SevenNet-l3i5 (machine-learned potential) gives La2Rh2Ga in Cmce, No. 64 (remark: doubtful: it relaxed to a cell whose proportions differ from the given one's by over 8%) an E_form of -0.84 eV per atom. WC predicts that Ti5V3N2 in I4/mmm, No. 139 (remark: doubtful: it includes the strain energy of another functional's geometry) has an E_form of -0.81 eV per atom. r2SCAN predicts that Ta8NbV5 in Pm, No. 6 (remark: doubtful: it includes the strain energy of another functional's geometry) has an E_form of 0.04 eV per atom. MACE-MPA-0 (machine-learned potential) gives YLuGe2O7 in C2, No. 5 an E_form of -2.80 eV per atom. r2SCAN+D4 gives Ag3Hg2In3Te8 in P-4, No. 81 an E_form of -0.31 eV per atom. PBEsol predicts that Ni3AsS in Pmc2_1, No. 26 has an E_form of -0.36 eV per atom. PET-OMat-S (machine-learned potential) predicts that Mo2RuNi in I4/mmm, No. 139 has an E_form of 0.00 eV per atom. PET-OMat-S (machine-learned potential) predicts that a nanosheet of ScIn2Se4 in R-3m, No. 166 (1 layer) (remark: doubtful: it includes the strain energy of another functional's geometry) has an E_form of -0.86 eV per atom. HSE06 predicts that Sr2TaN3 in C2/c, No. 15 has an E_form of -1.18 eV per atom. MS-B86bl gives Pd2SnP in Pnma (remark: doubtful: it includes the strain energy of another functional's geometry) an E_form of -0.46 eV per atom. SOGGA gives Hf6Co4SiGe5 in Cm, No. 8 an E_form of -0.82 eV per atom. r2SCAN predicts that NbSn3S8 in C2/m, No. 12 (remark: doubtful: it includes the strain energy of another functional's geometry) has an E_form of -0.64 eV per atom. HSE06 predicts that Mn2FeCo5Ni12 in Pm, No. 6 (remark: doubtful: it includes the strain energy of another functional's geometry) has an E_form of -0.16 eV per atom. PET-MAD-S 1.6 (machine-learned potential) predicts that AlNbCN in P3m1 has an E_form of -0.64 eV per atom. SevenNet-l3i5 (machine-learned potential) predicts that Ca5Ir3S12 in P-62m, No. 189 has an E_form of -1.08 eV per atom. r2SCAN+SOC gives MgAg3 in P6_3/mmc, No. 194 (remark: doubtful: it includes the strain energy of another functional's geometry) an E_form of -0.12 eV per atom.